Computed values

Formula; Space group; Case; Method; Adsorption energy of nitrogen from HSE06 with the D4 dispersion correction [eV]; Adsorption energy of oxygen from HSE06 with the D4 dispersion correction [eV]; HSE06+D4 adsorption energy difference (N minus O) [eV]
Ni5CuZn2N; P4/mmm; (201) surface; the study of adsorption in HSE06+D4 (starting from r2SCAN's structures); -0.64; -0.59; -0.05